Calculated properties

HSE06+D3(BJ) predicts that Rb2K2Se3S3 in #8 has a calculated band gap of 1.80 eV.

PW91 predicts that ScGaS3 in #156 has a calculated band gap of 1.27 eV.

hybrid DFT (HSE06) gives SnTiO2Se in #25 (cell parameters taken from SnTiO2S) a calculated band gap of 0.00 eV.

optB88-vdW gives SnMoS3Se in #156 (at 3 GPa) a calculated band gap of 0.00 eV.

AM05 predicts that PbCdSSe in #160 has a calculated band gap of 0.58 eV.

LDA+SOC predicts that InGaNAs in #156 (+2.4% uniaxial deformation along [0001]) has a calculated band gap of 0.00 eV.

DFT (r2SCAN) gives LiBiHfZrO6 in #216 (at 9 GPa) a calculated band gap of 1.51 eV.

HSE06@PBE gives ilmenite-type MgSnO3 in R-3 (R-3 order with 25% unlike pairs) a calculated band gap of 4.40 eV. When MgSnO3 (phase not stated) is measured, the optical gap is 3.38 eV (film, direct allowed, spray-deposited from 1:1 Mg:Sn solution, annealed at 500 C, Tauc plot).

DFT (LDA) predicts that 19H-SiC in P3m1 has a calculated band gap of 2.00 eV. Experiment gives SiC (phase not stated) a band gap of 3.23 eV (one of several polytypes).

DFT (r2SCAN) predicts that CoNi3Ge2Si2 in #6 (uniaxial ε_[001] = +1.5%, ε⊥ = 0) has a calculated band gap of 0.00 eV.

DFT (r2SCAN) predicts that InSc2AlN4 in #115 has a calculated band gap of 2.18 eV.

LDA+U predicts that Ag6GeMoS8 in #6 has a calculated band gap of 0.49 eV.